[SOGGA11] trigonal CrVHfN3 in #156: formation energy per atom = -1.10 eV atom⁻¹